formula & space group & method & estimated E_C − E_5d(Ce³⁺) [eV] \\
\hline
trigonal yttrium oxyfluoride & - & PBEsol, at the ground state's structure & 0.68 \\
SrAl2Se4 & No. 66 & PBEsol, at the ground state's structure & 1.39 \\
TlCaI3 & No. 62 & PBEsol, at the ground state's structure & 1.19 \\